H interstitial near the Al2O3–Si(001) interface, 3.7 Å into the Si from interface 1, the upper (001) face of Si against Al2O3, bonded to 2 Si at charge +1, bonded to 1 Si at charge -1, Fermi level at the VBM of Si, against H2 molecules
functional: HISS
remark: one site in one model; its depth differs with its charge; not checked against measurements
formation energy (charge +1): 0.53 eV

gallium vacancy in the vicinity of the interface between a pseudomorphic Al0.25Ga0.75N layer and GaN(0001), 6.2 Å deep in GaN from interface 1, the Ga-polar (0001) face of GaN in contact with Al0.25Ga0.75N, 4-fold N coordinated
functional: DFT-HSE06
remark: one site in one model; the defect moves or rebonds away from this site; this method missed its lab check
isotropic N-14 hyperfine coupling of the atom with the most spin (charge state +2): 66.2 MHz

zinc-blende gallium phosphide, Cd(Ga)–S(P) complex, charge 0, atom: P with 3 Ga at 2.32 to 2.33 Å and 1 Cd at 2.48 Å, 2.5 Å from the defect
functional: PBEsol ΔSCF on r2SCAN geometries
remark: such values missed their lab check, which had only other elements; one k-point can split like atoms by about 0.3 eV
core-level P 2p binding-energy shift (relative to the perfect crystal): -0.35 eV

BN (space group F-43m), Mg on B's site next to a vacancy of N, charge +1, spin 1/2, about C3v symmetry, nucleus: B with 3 N at 1.48 to 1.49 Å, with the most spin, mean of 3 alike
functional: r2SCAN on HSE06 geometries
remark: in a test radical the isotropic part was over 25% off the all-electron value
isotropic ¹¹B hyperfine coupling a: 18.5 MHz
axial ¹¹B hyperfine coupling b (A∥ = a + 2b): 10.7 MHz